| compound | space group | system | theory | remark | result |
|---|---|---|---|---|---|
| single tungsten adatom on Ru(0001) whose surface layer is a quarter Ag | - | - | transition-state theory on RPBE with PBEsol's prefactor | not checked against measurements; the added element's arrangement is assumed | rate constant k_hop(25 °C) per path, easiest direction 1.9e-26 s⁻¹; rate constant k_hop(100 °C) per path, easiest direction 8.9e-19 s⁻¹; rate constant k_hop(250 °C) per path, easiest direction 4.9e-10 s⁻¹; rate constant k_hop(400 °C) per path, easiest direction 3.4e-05 s⁻¹ |
| IrCl(CO)3 + SiH2Cl2 → IrH(CO)3 + SiHCl3 (gas-phase ligand exchange) | - | - | transition-state theory with Eckart tunneling on PBE0-D3(BJ)//ωB97X-D3(BJ) | not checked against measurements | log10 of the high-pressure-limit rate constant (cm³ molecule⁻¹ s⁻¹) at 100 °C -18.9; log10 of the high-pressure-limit rate constant (cm³ molecule⁻¹ s⁻¹) at 200 °C -18.2; log10 of the high-pressure-limit rate constant (cm³ molecule⁻¹ s⁻¹) at 300 °C -17.7; log10 of the high-pressure-limit rate constant (cm³ molecule⁻¹ s⁻¹) at 400 °C -17.3 |
| zinc-blende GaP | - | N–vacancy defect pair (N_P–V_P), charge -1, atom: P with 4 Ga at 2.34 to 2.44 Å, 3.8 Å from the defect | HSE06 ΔSCF on r2SCAN geometries | such values missed their lab check, which had only other elements; one k-point can split like atoms by about 0.3 eV | change in phosphorus 2p binding energy from its perfect-crystal value -0.49 eV |
| amorphous In-Ga-O with In:Ga = 1:5 | - | O atom (of a hydroxyl; neighbours Ga at 2.02 Å (which has 5 O), In at 2.11 Å (5 O); H at 0.979 Å; 0.98 Å from the defect) at interstitial H (charge -1; as a hydroxyl; nearest metals Ga at 2.4 Å, Ga at 2.5 Å, In at 2.6 Å, Ga at 3.0 Å and Ga at 3.1 Å) | HSE06 on r2SCAN geometries | such values missed their lab check; a learned potential made the glass; metals trap two of the electrons, and in HSE06 such forms are almost never as stable as charge +1 | ¹⁷O quadrupolar coupling constant C_Q 6.51 MHz; quadrupolar asymmetry 0.58 |
| wurtzite AlN | - | substitutional Os impurity at the Al site, charge +3, spin 1, about C3v symmetry, nucleus: N with 1 Os at 1.90 Å and 3 Al at 2.01 Å, 1.9 Å from the atom with the most spin | DFT-HSE06 | - | nitrogen-14 hyperfine interaction tensor eigenvalue closest to zero 3.51 MHz; ¹⁴N A-tensor eigenvalue of intermediate magnitude 3.51 MHz; largest-magnitude principal component of the nitrogen-14 hyperfine interaction -4.93 MHz; core-polarization contribution to the ¹⁴N isotropic hyperfine coupling constant -4.34 MHz |
| amorphous In-Ga-Zn-O (In:Ga:Zn = 2:3:1) | - | Ga atom (bonded to 4 O and 1 H; to 5 O without the defect; 1.85 Å from the defect) at an O vacancy holding two H (charge 0; as two H on metals; the missing O was bonded to 1 In and 2 Ga; nearest metals In at 1.9 Å, Ga at 2.0 Å, Ga at 2.5 Å, Ga at 3.2 Å and Ga at 3.6 Å) | HSE06 on r2SCAN geometries | such values missed their lab check; a learned potential made the glass; includes a lasting rearrangement of the glass | C_Q(⁷¹Ga) -15.6 MHz |
| o-HfO2 | No. 29 | Si–Zr defect pair (Si_Hf–Zr_Hf), charge +1, spin 1/2, about C1 symmetry, nucleus: O with 1 Si at 1.78 Å, 1 Hf at 2.48 Å and 1 Zr at 2.71 Å, with the most spin | r2SCAN on HSE06 geometries | the electron may be partly the host's own | CQ(¹⁷O) -9.72 MHz; net unpaired spin inside the atomic Voronoi polyhedron 0.664 electrons |
| reaction [CH3][N]1[Si]2[N]([CH3])[C]12[CH3]* → cyclo[C(CH3)(NCH3)N(CH3)Si]* on Ni/Si-terminated NiSi(010) (axes b < a < c) | - | - | optB88-vdW//rev-vdW-DF2 | not checked against measurements; a bond is so stretched that an adsorbate may be little more than its pieces | ΔrE for separately adsorbed species 0.31 eV |
| sapphire (Al2O3) | - | substitutional Te impurity at the O site, total magnetic moment 0 μB for q = +4 and 1 μB for q = +3 | HISS | it has rearranged away from the named sites; one charge is never the lowest (negative U); an unsure charge correction; this method missed its lab check | (+4/+3) thermodynamic transition level above the valence band edge 4.08 eV; (+4/+3) thermodynamic transition level below the conduction band edge 5.37 eV |
| otherwise clean AlSb(110) | - | reaction CH3* + H* → CH4(g) (recombinative desorption) at two top atoms that face each other across a trough (Al-CH3 and Sb-H), 1.61 nm² cell | transition-state theory on r2SCAN+rVV10 | this method missed its lab check on barriers | log10[k(400 °C)/s⁻¹] 4.8; log10[k(550 °C)/s⁻¹] 6.2; log10[k(700 °C)/s⁻¹] 7.1 |
| N dangling bond (backed by two Si) near the interface of Si3N4 on the polar faces of Al0.25Ga0.75N | - | 4.8 Å into the amorphous Si3N4 from interface 2, the N face, (000-1), of Al0.25Ga0.75N against Si3N4, total charge 0, reaction: N-H → bare N + H on a nearby anion | HISS | one path at one site in one model; not checked against measurements | ETS − EIS 0.28 eV; Ea,rev 0.49 eV; ΔE_rxn -0.21 eV |
| N vacancy near the pseudomorphic Al0.5Ga0.5N/GaN(0001) interface | - | 3.6 Å deep in GaN from interface 2, the N-polar (000-1) face of GaN in contact with Al0.5Ga0.5N, 4-fold Ga coordinated | DFT-HSE06 | one site in one model; this method missed its lab check | U_eff = E(q+1) + E(q−1) − 2E(q) at q = +2 -0.12 eV; U_eff = E(q+1) + E(q−1) − 2E(q) at q = +1 2.68 eV; U_eff = E(q+1) + E(q−1) − 2E(q) at q = 0 0.06 eV |
| amorphous Ga-Zn oxide (Ga:Zn = 2:1) | - | O atom (bonded to 2 Ga and 1 Zn; 3.30 Å from the defect) at interstitial H (charge +1; as a hydroxyl; nearest metals Ga at 2.3 Å, Zn at 2.4 Å, Ga at 2.5 Å, Ga at 2.5 Å and Zn at 2.6 Å) | LAK on r2SCAN geometries | such values missed their lab check; a learned potential made the glass | ¹⁷O quadrupolar coupling constant C_Q 5.13 MHz |
| solution-phase equilibrium [Ta(C2H3O2)(OH)5]⁻ ⇄ [TaO(C2H3O2)(OH)4]²⁻ + H⁺ (solvent: water) | - | ligand, in any protonation state: acetate | ωB97M-V/SMD//B3LYP-D4 with 12 explicit outer waters | this method missed its lab check; the method's mean absolute error on like measurements is 1.6 log units | pK_a at 25 °C 8.6; standard Gibbs free energy of reaction at 25 °C 48.8 kJ mol⁻¹ |
| amorphous In-Ga-Zn-O (In:Ga:Zn = 3:2:1) | - | In atom (neighbours O at 2.10, 2.13, 2.17, 2.21, 2.24 and 2.53 Å; nearest metal Ga at 3.02 Å; 5.0 Å from the defect) at an O vacancy with one H 3.4 Å away (charge 0; as H on metal; the missing O was bonded to 2 In and 2 Ga; the metals nearest to the vacant site are Ga at 1.9 Å, In at 2.0 Å, Zn at 2.2 Å, Ga at 2.9 Å and Zn at 3.7 Å) | HSE06 on r2SCAN geometries | not checked against measurements; a learned potential made the glass; this method's Ga and In couplings were 30 to 70% too small in two measured radicals; the isotropic part lacks core polarization; this form is never the stable one in HSE06 | isotropic part of the ¹¹⁵In hyperfine tensor 81.0 MHz; smallest-magnitude eigenvalue of the In-115 hyperfine matrix 79.3 MHz; principal hyperfine parameter Aii of ¹¹⁵In (second largest in magnitude) 79.5 MHz; largest-magnitude principal value of the ¹¹⁵In hyperfine tensor 84.2 MHz |
| dissociation step *CH3C(CH)O → *CH3CO + *CH on the (111) facet of Pt | - | - | optB88-vdW//rev-vdW-DF2 | not checked against measurements | ΔrE for separately adsorbed species -0.54 eV |